Computed values

With r2SCAN, we obtain for an O atom (bonded to 1 In, 1 Ga and 1 Zn; 2.79 Å from the defect) at an O vacancy holding two H (charge +2; as one H on metal and a hydroxyl; the missing O was bonded to 1 In, 1 Ga and 2 Zn; nearest metals Ga at 1.9 Å, Zn at 2.1 Å, Zn at 2.5 Å, In at 2.6 Å and Ga at 3.5 Å) in a-InGaZnO$_{4}$ model prepared by cooling at 3 K/ps (remark: such values missed their lab check; a learned potential made the glass; includes a lasting rearrangement of the glass) a quadrupole coupling C_Q of ¹⁷O of 5.24 MHz and a field-gradient asymmetry η of 0.79.